Computed values

When a neutral Sr interstitial in Sr3PbTe4 (space group P4/mmm) (32-atom cell, from the pure elements) is calculated with DFT (LDA) (remark: doubtful: it includes the strain energy of another functional's geometry), the defect formation enthalpy ΔH_f is -1.44 eV.
When a neutral Ga vacancy (site 3 of 6) in Ga₈N₇P (space group Cm) (32 atoms per supercell, pure elements as reference) is calculated with MACE-MPA-0 (machine-learned potential), the defect formation enthalpy ΔH_f is 2.79 eV.
We ran PET-OMat-S (machine-learned potential) on a neutral Zn vacancy in Pd₆CuZn₂ (space group Fmmm) (27 atoms per supercell, pure elements as reference) and found that its defect formation enthalpy ΔH_f is 2.42 eV.
We ran r²SCAN+rVV10 on a neutral In vacancy (site 1 of 3) in ordered In₀.₃₇₅Ga₀.₆₂₅P₀.₇₅As₀.₂₅ (space group R3m) (48 atoms per supercell, pure elements as reference) and found that its defect formation enthalpy ΔH_f is 3.80 eV.
When a neutral As-on-P antisite (site 3 of 4) in In5AlP4As2 (space group Pm) (24-atom cell, from the pure elements) is calculated with vdW-DF-cx (remark: doubtful: it includes the strain energy of another functional's geometry), the defect formation enthalpy ΔH_f is 0.07 eV.
When a neutral Zn-on-Sc antisite in ScZrZn2 (space group Fm-3m) (32-atom cell, from the pure elements) is calculated with r²SCAN+SOC, the defect formation enthalpy ΔH_f is 0.86 eV.
We ran DFT-r2SCAN on a neutral Mo vacancy in Mo₂Ru₃Si₃Ge₂ (space group P2/m) (30 atoms per supercell, pure elements as reference) and found that its defect formation enthalpy ΔH_f is 0.50 eV.
We ran DFT-HSE06 on a neutral Mo vacancy (next to 3 Se and 3 Te) in a sheet of ZrMo₂Se₄Te₂ (27 atoms per supercell, pure elements as reference) (remark: doubtful: it includes the strain energy of another functional's geometry) and found that its defect formation enthalpy ΔH_f is 3.47 eV.